- SrLuFe2O5 in P4/mmm: N12 net spin moment 0.6 μB per atom
- rhombohedral Ba1 I1 Sb1 Sr1 in R3m: rev-vdW-DF2 G_Hill 14.13 GPa, isotropic Young's modulus in the Voigt–Reuss–Hill (VRH) scheme 35.33 GPa, C11 45.39 GPa, C12 14.06 GPa, C13 15.75 GPa